Task: estimate the DFT (r2SCAN) result for Y4N3F3 (C2).
Answer: calculated band gap Eg 2.0 eV